Simulation summary

DFT (r2SCAN) run on •Ge≡Ge3 defect near the SiO₂/Ge(001) interface, 1.1 Å into the Ge from interface 2, total charge 0, reaction: Ge• + HF → Ge-F + H (remark: one path at one site in one model; not checked against measurements) finished: reaction energy (final less initial state) = 1.83 eV
DFT (r2SCAN) run on threefold-coordinated Si atom bonded to two Si and one O, close to the HfSiO₄/Si(001) interface, 0.6 Å into the Si from interface 2, the lower (001) face of Si against HfSiO4, total charge 0, reaction: Si• + HCl → Si-Cl + H (remark: one path at one site in one model; the released atom ends up bonded, not free; an end point may not be fully relaxed; the path dips below its end; not checked against measurements) finished: reaction energy (final less initial state) = -0.29 eV
r2SCAN+rVV10 run on AsGaIn≡As• centre near the interface of Al₂O₃ on As-terminated In₀.₅Ga₀.₅As(001), 1.3 Å into the In0.5Ga0.5As from interface 1, the upper As-terminated (001) face of In0.5Ga0.5As against Al2O3, total charge 0, reaction: among the atoms of As-H + HCl, a step that breaks As-H and As-H and forms H-H (remark: one path at one site in one model; not checked against measurements) finished: reaction energy (final less initial state) = 0.76 eV
r2SCAN+rVV10 run on O vacancy near the interface of SiO₂ on Si-strained Si₀.₇₅Ge₀.₂₅(001), 0.9 Å into the Si0.75Ge0.25 from interface 1, total charge 0, reaction: Si-Si + HCl → Si-Cl + H-Si (remark: one path at one site in one model; an end point may not be fully relaxed; not checked against measurements) finished: reaction energy (final less initial state) = -1.14 eV
DFT (r2SCAN) run on Si dangling bond backed by two O and one Si near the SiO₂/Si(110) interface, 1.4 Å into the amorphous SiO2 from interface 1, total charge 0, reaction: Si-F + H2O → Si-OH + HF (remark: one path at one site in one model; the products have a lower arrangement; not checked against measurements) finished: reaction energy (final less initial state) = 1.08 eV
DFT (r2SCAN) run on a Ga dangling bond (backed by three N) near the interface of SiO2 on the polar faces of Al0.25Ga0.75N, 0.6 Å into the Al0.25Ga0.75N from interface 1, the metal face, (0001), of Al0.25Ga0.75N against SiO2, total charge 0, reaction: among the atoms of Ga-H + HF, a step that breaks Ga-H and F-H and forms Al-F and H-H (remark: one path at one site in one model; an end point may not be fully relaxed; the path dips below its start; not checked against measurements) finished: reaction energy (final less initial state) = -0.59 eV
DFT (r2SCAN) run on O vacancy near the SiO₂/4H-SiC interface on the polar basal-plane faces, 1.2 Å into the amorphous SiO2 from interface 2, the C face, (000-1), of 4H-SiC against SiO2, total charge 0, reaction: among the atoms of Si-Si + H2, a step that breaks H-H and forms Si-H and Si-H (remark: one path at one site in one model; not checked against measurements) finished: reaction energy (final less initial state) = -2.01 eV
hybrid DFT (HSE06) run on Ge dangling bond with two Ge and one Si back-bond near the SiO₂/Si₀.₂₅Ge₀.₇₅(001) interface, the Si₀.₂₅Ge₀.₇₅ relaxed, 0.5 Å into the Si0.25Ge0.75 from interface 2, total charge 0, reaction: Ge-H → bare Ge + H in a nearby bond (remark: one path at one site in one model; this method missed its lab check) finished: reaction energy (final less initial state) = 1.40 eV
RPBE run on As–As bonded As dangling bond with two further Ga back-bonds, close to the Al₂O₃-on-As-terminated GaAs(001) interface, 1.2 Å into the GaAs from interface 1, the upper As-terminated (001) face of GaAs against Al2O3, total charge 0, reaction: As• + HF → As-F + H (remark: one path at one site in one model; the released atom ends up bonded, not free; an end point may not be fully relaxed; the path dips below its start; not checked against measurements) finished: reaction energy (final less initial state) = 1.16 eV
HISS run on V_O near the a-SiO₂/β-Ga₂O₃(-201) interface, 0.4 Å into the amorphous SiO2 from interface 1, total charge +2, reaction: H in the O vacancy + H on a nearby anion → the vacancy + H2 (remark: one path at one site in one model; an end point may not be fully relaxed; the reactants have a lower arrangement; the products have a lower arrangement; not checked against measurements) finished: reaction energy (final less initial state) = -0.67 eV
RPBE run on a Ge dangling bond (backed by three O) near the interface of GeO2 on Ge(001), 3.7 Å into the amorphous GeO2 from interface 2, total charge 0, reaction: Ge-H + NH3 → Ge-NH2 + H2 (remark: one path at one site in one model; the bonds that change differ from those named; the products have a lower arrangement; not checked against measurements) finished: reaction energy (final less initial state) = 0.37 eV
hybrid DFT (HSE06) run on V_O defect in the interface region of a-La₂O₃ on a-SiO₂, 1.2 Å into the amorphous SiO2 from interface 1, total charge 0, reaction: Si-Si + H2O → Si-OH + H-Si (remark: one path at one site in one model; the reactants have a lower arrangement; not checked against measurements) finished: reaction energy (final less initial state) = -1.43 eV